We ran hybrid DFT (HSE06) on the (Al_Si + Si_N) complex in beta-Si₃N₄ (space group P6₃/m, No. 176) (on the N site with 3 Si neighbours at a mean 1.73 Å, net spin 1 μB at charge +1 and 0 μB at charge 0) (remark: one charge is never the lowest (negative U); the pair isn't bound at some charges) and found that its configuration-coordinate difference ΔQ between the q = +1 and q = 0 equilibrium geometries is 1.97 amu^½ Å and its maximum displacement of any atom between the q = +1 and q = 0 geometries is 0.28 Å.
When interstitial H near the interface of Hf0.5Zr0.5O2/SiO2 on Si(001) (1.7 Å into the amorphous SiO2 from interface 2, the first interface of SiO2 with Hf0.5Zr0.5O2, bonded to 1 O at charge +1, bonded to 2 Hf at charge -1) is calculated with hybrid DFT (HSE06) (remark: one site in one model; its depth differs with its charge; this method missed its lab check; includes rebonding), the configuration-coordinate difference ΔQ between the +1 and -1 charge states is 12.1 amu^½ Å.
We ran hybrid DFT (HSE06) on an Os_In center in bixbyite In₂O₃ (on the In site with 6 O neighbours at a mean 2.18 Å, net spin 3 μB at charge +2 and 2 μB at charge +1) and found that its configuration-coordinate difference ΔQ between the q = +2 and q = +1 equilibrium geometries is 1.55 amu^½ Å and its maximum displacement of any atom between the q = +2 and q = +1 geometries is 0.10 Å.
When a Na_Ga center in β-Ga₂O₃ (space group C2/m, No. 12) (on the Ga site with 6 O neighbours at a mean 2.00 Å, net spin 1 μB at charge +1 and 0 μB at charge 0) is calculated with hybrid DFT (HSE06), the configuration-coordinate difference ΔQ between the q = +1 and q = 0 equilibrium geometries is 2.81 amu^½ Å and the maximum displacement of any atom between the q = +1 and q = 0 geometries is 0.21 Å.
We ran hybrid DFT (HSE06) on interstitial oxygen near the 4H-SiC(11̄00)/SiO₂ interface (0.1 Å into the amorphous SiO2 from interface 2, bonded to 3 Si at charge +2, bonded to 2 Si at charge -2) (remark: one site in one model; its rebonding leaves an atom further out short of a bond; its depth differs with its charge; this method missed its lab check; includes rebonding) and found that its configuration-coordinate difference ΔQ between the 0 and -2 charge states is 13.2 amu^½ Å.
When As on Ge's site next to a vacancy of Ge in diamond-cubic Ge (space group Fd-3m) (net spin 0 μB at charge -1 and 1 μB at charge -2) is calculated with hybrid DFT (HSE06) (remark: the spin is unsure; depends on the cell's size), the configuration-coordinate difference ΔQ between the q = -1 and q = -2 equilibrium geometries is 2.64 amu^½ Å and the maximum displacement of any atom between the q = -1 and q = -2 geometries is 0.12 Å.
When the (Sn_Ga + W_In) complex in InGaZnO₄ (space group P2/m, No. 10) (with its cations ordered, on the In site with 6 O neighbours at a mean 2.19 Å, net spin 1 μB at charge +3 and 2 μB at charge +2) is calculated with DD-r²SCAN (remark: the same atoms are lower as another defect; the pair isn't bound at some charges), the configuration-coordinate difference ΔQ between the q = +3 and q = +2 equilibrium geometries is 2.68 amu^½ Å and the maximum displacement of any atom between the q = +3 and q = +2 geometries is 0.12 Å.
We ran hybrid DFT (HSE06) on interstitial O near the interface of SiO2 on Si(111) (5.6 Å into the amorphous SiO2 from interface 2, bonded to 2 Si at charge 0, bonded to 2 Si at charge -2) (remark: one site in one model; one charge is only metastable; the defect moves or rebonds away from this site; its depth differs with its charge; this method missed its lab check; includes rebonding) and found that its configuration-coordinate difference ΔQ between the -1 and -2 charge states is 15.7 amu^½ Å.
When a N_O center in θ-Al₂O₃ (space group C2/m, No. 12) (on the O site with 3 Al neighbours at a mean 1.83 Å, net spin 1 μB at charge +2 and 0 μB at charge +1, in a metastable form at charge +1) is calculated with hybrid DFT (HSE06), the configuration-coordinate difference ΔQ between the q = +2 and q = +1 equilibrium geometries is 2.76 amu^½ Å and the maximum displacement of any atom between the q = +2 and q = +1 geometries is 0.40 Å.
When a Pd_Ga center in CuAu-I ordered InGaAs₂ (space group P4̄m2, No. 115) (net spin 0 μB at charge +1 and 1 μB at charge 0) is calculated with DD-r²SCAN, the configuration-coordinate difference ΔQ between the q = +1 and q = 0 equilibrium geometries is 1.20 amu^½ Å and the maximum displacement of any atom between the q = +1 and q = 0 geometries is 0.04 Å.
When interstitial H near the interface of Si3N4 on GaN(1-100) (4.6 Å into the amorphous Si3N4 from interface 2, bonded to 1 N at charge +1, bonded to 1 Si at charge -1) is calculated with hybrid DFT (HSE06) (remark: one site in one model; one charge is only metastable; this method missed its lab check; includes rebonding), the configuration-coordinate difference ΔQ between the +1 and -1 charge states is 4.8 amu^½ Å.
We ran hybrid DFT (HSE06) on interstitial oxygen near the interface between HfO₂ and Ge(001) (1.1 Å into the Ge from interface 1, the upper (001) face of Ge against HfO2, bonded to 2 Ge at charge +2, bonded to 1 Ge + 1 Hf at charge -2) (remark: one site in one model; one charge is only metastable; includes a wider rearrangement of the stack; its rebonding leaves an atom further out short of a bond; not converged with the cell's size; its depth differs with its charge; this method missed its lab check; includes rebonding) and found that its configuration-coordinate difference ΔQ between the 0 and -2 charge states is 19.0 amu^½ Å.
When a vacancy of Hf next to interstitial H in monoclinic HfO2 (space group P21/c) (net spin 1 μB at charge -2 and 0 μB at charge -3) is calculated with hybrid DFT (HSE06) (remark: one charge is never the lowest (negative U)), the configuration-coordinate difference ΔQ between the q = -2 and q = -3 equilibrium geometries is 3.72 amu^½ Å and the maximum displacement of any atom between the q = -2 and q = -3 geometries is 0.63 Å.
When the (S_N + Vac_Al) complex in wurtzite AlN (net spin 1 μB at charge -1 and 0 μB at charge -2) is calculated with HISS, the configuration-coordinate difference ΔQ between the q = -1 and q = -2 equilibrium geometries is 1.25 amu^½ Å and the maximum displacement of any atom between the q = -1 and q = -2 geometries is 0.13 Å.
We ran hybrid DFT (HSE06) on an N vacancy near the interface of SiO2 on the polar faces of GaN (3.2 Å into the GaN from interface 2, the N face, (000-1), of GaN against SiO2, at a site bonded to 4 Ga) (remark: one site in one model; not converged with the cell's size; this method missed its lab check; includes rebonding) and found that its configuration-coordinate difference ΔQ between the +3 and +1 charge states is 12.9 amu^½ Å.
We ran DD-r²SCAN on the (Mn_Ga + Sn_Ga) complex in wurtzite GaN (net spin 3 μB at charge +2 and 4 μB at charge +1) (remark: the pair isn't bound at some charges) and found that its configuration-coordinate difference ΔQ between the q = +2 and q = +1 equilibrium geometries is 1.43 amu^½ Å and its maximum displacement of any atom between the q = +2 and q = +1 geometries is 0.14 Å.